Simulation summary

formula  space group  case  functional  remark  result
near-interface Ga dangling bond with three N back-bonds at Si3N4 on both polar faces of GaN  -  0.6 Å into the GaN from interface 1, the Ga face, (0001), of GaN against Si3N4, total charge 0, reaction: Ga• + H2 → Ga-H + H  HISS  one path at one site in one model; not checked against measurements  ΔE(∞), reactants and products each at infinite separation 1.06 eV
gaseous POI  -  name: iodooxophosphorus  G0W0@ωB97X-D3(BJ)//ωB97X-D3(BJ)  -  binding energy of occupied level 1, counted from the highest, with levels of like energy grouped 10.2 eV; binding energy of occupied level 2, counted from the highest, with levels of like energy grouped 10.3 eV; binding energy of occupied level 3, counted from the highest, with levels of like energy grouped 10.5 eV; binding energy of occupied level 4, counted from the highest, with levels of like energy grouped 14.0 eV; binding energy of occupied level 5, counted from the highest, with levels of like energy grouped 14.5 eV; binding energy of occupied level 6, counted from the highest, with levels of like energy grouped 18.1 eV
(110)-oriented silicon with hydrogen surface termination outside the reaction site  -  gain peak (mostly the umbrella of CH3 bonded to Ga) in the infrared difference spectrum (after less before, reacting groups only, field normal to the surface, 20 cm-1 line width) of the step Ga(CH3)3(g) → Ga(CH3)2* + CH3* (at two bonded surface atoms (bare Si and bare Si)), 1.3 nm² cell  r²SCAN+rVV10  the product may have lower forms  band position (harmonic approximation) 1200 cm⁻¹
reaction S(O)2(OH)(OOH) + GeH(OH)(SiH3)2 → H2SO4 + GeH(OH)(SiH3)(OSiH3) in aqueous solution  -  undissociated molecules at 1 mol/L in pure water, no explicit solvent  r²SCAN-D4/SMD//B3LYP-D4  checked against only a few measurements  ΔrG(25 °C) -452.0 kJ mol⁻¹
Ru  P63/mmc  O-S pair (interstitial O and S on Ru's site), 96-site supercell  DFT (r2SCAN)  not checked against measurements; the interaction reaches far, so further shells and periodic images may matter; only an order of magnitude, with no vibrational entropy  base-10 logarithm of the mass-action constant for pair formation at 100 °C (dilute solution, concentrations per host atom) 17.0; base-10 logarithm of the mass-action constant for pair formation at 400 °C (dilute solution, concentrations per host atom) 9.5
HfO2  Pca21  Ti on Hf's site next to Zr on Hf's site, charge -1, spin 1/2, about C1 symmetry, nucleus: Hf with 7 O at 2.05 to 2.29 Å, 3.37 Å from the atom with the most spin  hybrid DFT (HSE06)  the electron may be partly the host's own  integrated spin magnetization in the atom's Voronoi volume 0.001 electrons; d contribution to the site's PAW-sphere spin magnetisation 0.001 electrons
protolytic elimination of HF from RuO(OH)2F2 + H2O to form RuO(OH)3F in the gas phase  -  -  r²SCAN-D4//ωB97X-D3(BJ)  the same calculation in ωB97M-V missed its lab check on activation energies  Δ‡H at 298 K (singlet PES, referenced to separated reactants) 1.7 kJ mol⁻¹
β-Si3N4(0001) with NH2 and NH coverages of 6.0 and 6.0 nm⁻²  -  band of the rock of CH3 bonded to N (the 3rd highest in wavenumber of 3 such; 2 modes per cell) at the reacting site after the step N-H* + Mo(NtBu)2(NMe2)2 → N-Mo(NtBu)2(NMe2)* + HNMe2, 1.5 nm² cell  r²SCAN+rVV10  not checked against measurements; the product may have lower forms  infrared intensity I⊥ (per cell, field perpendicular to the surface plane) 1.1 km/mol
3C-gallium phosphide  -  P-on-Ga antisite (PGa), charge -1, spin 1/2, about C3v symmetry, nucleus: Ga with 4 P at 2.36 Å, 7.77 Å from the atom with the most spin, mean of 6 alike  hybrid DFT (HSE06)  the isotropic part lacks core polarization  ⁶⁹Ga isotropic hyperfine coupling 44.7 MHz; axial hyperfine coupling constant b of ⁶⁹Ga (with A∥ = a + 2b) 1.08 MHz
Ia-3 In2O3 with 9.5×10²⁰ Mn atoms/cm³ occupying 3.12% of the In positions  -  periodic array of neutral dopants, site beside 6 O, at the undoped r2SCAN lattice, site symmetry 2, no spin-orbit coupling  LAK on r²SCAN geometries  not checked against measurements; another form is close in energy, and other methods may prefer it  fraction of the conduction band edge state on manganese 0.9 %; minority-spin CBM minus majority-spin CBM 0.003 eV
cubic cobalt disilicide  Fm-3m  bound B–vacancy pair, with the vacancy on the Si site,, B next to 4 Co and 3 Si, including the vacancy's formation, B taken from α-rhombohedral B, removed Si referred to the pure element  RPBE on rescaled r²SCAN geometries  not checked against measurements  solution energy E_sol excluding zero-point energy 1.64 eV
aqueous-phase Sn–O bond scission by HF + H3O⁺ in the SnO2 model cluster Sn(OH)2F-OSn(OH)3  -  3 further explicit waters, etchant at 1 mol/L, its parts already together, a path on which the metal first binds the new group  r²SCAN-D4/SMD//B3LYP-D4  this method missed its lab check; includes the metal's uptake of water; the metal may hold too few waters; forms with a further bridge, which can be much lower, were left out  complexation free energy at 25 °C (reactant complex minus separated reactants) -139.0 kJ mol⁻¹
bixbyite indium(III) oxide  Ia-3  complex formed by an Al atom occupying an In lattice site and a Hf atom occupying an In lattice site (AlIn–HfIn), charge +1, on the In site with 6 O at 2.18 Å and the In site with 6 O at 2.13 to 2.23 Å, atom: Al with 6 O at 1.97 to 2.05 Å, part of the defect  HSE06 ΔSCF on r²SCAN geometries  such values missed their lab check, which had only other elements  Al 2p BE shift referenced to the aluminum-on-indium defect with charge 0 0.36 eV
amorphous In-Ga oxide (In:Ga = 1:5)  -  Ga atom (bonded to 5 O; 3.66 Å from the defect) at an O vacancy holding two H (charge 0; as two H on metals; the missing O was bonded to 3 Ga; nearest metals Ga at 1.9 Å, Ga at 1.9 Å, Ga at 2.1 Å, Ga at 3.1 Å and Ga at 3.6 Å)  DFT (r2SCAN)  such values missed their lab check; a learned potential made the glass  ⁷¹Ga quadrupole coupling constant (C_Q) -23.4 MHz; quadrupole asymmetry parameter η 0.81
hexagonal tantalum nitride  P-6m2  freestanding 1.3-nm-thick (0001)-oriented thin film, 9 atomic layers, both faces Ta-terminated, with 6.7 Cl atoms/nm² adsorbed in an ordered layer on the top face, 300 K, current along [1-100]  PBEsol on rescaled r²SCAN geometries  not checked against measurements; a slightly lower magnetic state may exist; the adsorbed atoms are so close that they probably repel and overlap; for the clean film: functionals differ widely on its moments  ballistic conductance ratio G/G_clean (same crystallographic direction) 0.558
BaZrO3  Pm-3m  cubic perovskite structure, in tension along [111], other stresses relaxed  RPBE  past the first instability in r2SCAN  true tensile stress at 52.5% strain 47.0 GPa; true tensile stress at 55% strain 46.3 GPa; true tensile stress at 57.5% strain 45.6 GPa
amorphous InZnO_x (In/Zn = 1/3)  -  O atom (bonded to 1 In and 3 Zn; 2.84 Å from the defect) at an O vacancy (charge +2; the missing O was bonded to 2 In and 2 Zn; nearest metals In at 2.4 Å, In at 2.5 Å, Zn at 2.5 Å, Zn at 2.9 Å and Zn at 2.9 Å)  LAK on r²SCAN geometries  such values missed their lab check; a learned potential made the glass; the sign means little, as η is near 1  oxygen-17 quadrupolar coupling C_Q 3.05 MHz
cubic Sc2O3  Ia-3  In migration by the vacancy mechanism, path: the lowest for long-range travel, on Sc's site, paired with a vacancy of Sc, charge -3  DFT (PBEsol)  a rival form or path lies close; not checked against measurements  minimum eigenvalue of ΔPij = Pij(saddle) − ⟨Pij(ground state)⟩, averaged over orientations, P being the elastic dipole tensor (positive for expansion) -7.8 eV; ΔP2 (ΔP1 ≤ ΔP2 ≤ ΔP3), principal values of the saddle-point elastic dipole minus the orientation-averaged ground-state dipole, positive = expansive 1.8 eV; highest principal value of the activation elastic dipole tensor (saddle point minus orientation-averaged ground state, positive for expansion) 5.4 eV
monoclinic zirconium dioxide  -  complex formed by a C atom occupying an O lattice site and a Sc atom occupying a Zr lattice site (CO–ScZr), charge 0, spin 1/2, on the O site with 3 Zr at a mean 2.09 Å, about C1 symmetry, nucleus: Zr with 6 O at 2.11 to 2.29 Å and 1 C at 2.22 Å, 2.22 Å from the atom with the most spin  PBEsol on HSE06 geometries  this charge is never the stable one  e²qQ/h (⁹¹Zr) -33.5 MHz; integrated spin magnetization in the atom's Voronoi volume 0.027 electrons
beta-Ga2O3  C2/m  Hf on Ga's site next to a vacancy of Ga, on the Ga site with 4 O neighbours at a mean 1.84 Å and the Ga site with 4 O neighbours at a mean 1.84 Å, net spin 1 μB at charge -1 and 0 μB at charge -2, in a metastable form at charge -2  HISS  it has rearranged away from the named sites; one charge is never the lowest (negative U); such values missed their lab check  full width at half maximum of the emission band at 0 K for electron capture at charge -1 0.59 eV
A-lanthana  -  complex formed by a Hf atom occupying a La lattice site and the La vacancy (HfLa–VLa), charge -3, spin 1/2, about C1 symmetry, nucleus: O with 4 La at 2.32 to 2.45 Å, 4.65 Å from the atom with the most spin  r²SCAN on HSE06 geometries  not fully relaxed; probably depends on the cell's size; in a test radical the isotropic part was over 25% off the all-electron value  isotropic ¹⁷O hyperfine constant A_iso -4.36 MHz; ¹⁷O dipolar hyperfine coupling T (A∥ = a_iso + 2T) -4.06 MHz
amorphous indium gallium zinc oxide with an atomic ratio of In:Ga:Zn = 3:2:1  -  O atom (neighbours Ga at 1.80 Å (which has 4 O), Zn at 1.91 Å (5 O), Zn at 1.92 Å (4 O)), defect-free, quenched sample 5, 1 eV broadening, energy scale calibrated to ZnO's measured peak  r²SCAN with half a core hole  not checked against measurements; a learned potential made the glass  O K-edge XAS peak cross-section (1st of 2 peaks) 1.46 Mb; maximum cross-section σ_max of O K-edge absorption peak 2 of 2 0.89 Mb
amorphous In-Ga-Zn oxide (In:Ga:Zn = 2:1:1)  -  O atom (bonded to 4 In; 2.50 Å from the defect) at an O vacancy with one H 2.6 Å away (charge -1; as H on metal; the missing O was bonded to 3 In; the metals nearest to the vacant site are In at 1.7 Å, In at 1.8 Å, In at 2.3 Å, In at 3.1 Å and Ga at 3.4 Å)  LAK on r²SCAN geometries  such values missed their lab check; a learned potential made the glass; it may ionize in a larger cell; metals trap two of the electrons, and in HSE06 such forms are almost never as stable as charge +1  oxygen-17 quadrupolar coupling C_Q 2.80 MHz
SiH3N(CH3)2/TaSi2(10-12) (Si-terminated, Si precoverage 11.8 nm⁻²)  -  1.53 nm² cell  rev-vdW-DF2  this method missed its lab check on clean surfaces; an adsorbed state may be short-lived; it binds differently on the clean surface  E_ads − E_ads(clean surface), positive if weaker 0.58 eV